Calculated properties

fluorinated (-111)-oriented surface of monoclinic-phase HfO2 with fluorine at 18.3 atoms per square nanometre, one impact of a neutral 35 eV Ar atom, incident along the normal, aimed at a point 0.1 Å from the middle of the widest gap between the top atoms, on a line that passes 1.73 Å from F 1.0 Å above the top and 1.85 Å from F 0.3 Å above the top, slab at 0 K, depths below the host's highest atom, negative above it by r²SCAN molecular dynamics (remark: one trajectory, not a mean) -> ΔPE at 1 fs -0.03 eV, ΔPE at 6 fs -0.01 eV, ΔPE at 11 fs 0.39 eV, ΔPE at 16.1 fs 2.29 eV, ΔPE at 21.5 fs 10.09 eV, ΔPE at 26.7 fs 25.30 eV
polar orthorhombic (Pca21) HfO2 with uncompensated vacancies on 3.12% of the O sites, stress-free, Hf32O62 cell, uniform polarization reversal with the polar and spacer layers swapping roles by PBEsol (remark: not checked against measurements) -> relative energy of the reversed state (initial state = 0, dopants not redistributed) 13.2 meV per formula unit, spontaneous polarisation along c, taken as half the switched charge 55.3 μC cm⁻²
Te-substitutional C in freestanding ML 2H-MoTe2 by HSE06 (remark: not checked against measurements) -> formation energy when neutral (from graphite and solid Te) 2.68 eV
antiparallel SnSe2 homobilayer with the stacking sequence AbC AcB, bottom-up stacking notation, uppercase anions by HSE06-D3(BJ) on r²SCAN+rVV10 geometries (remark: not checked against measurements) -> potential step (top vacuum minus bottom vacuum) 14.5 mV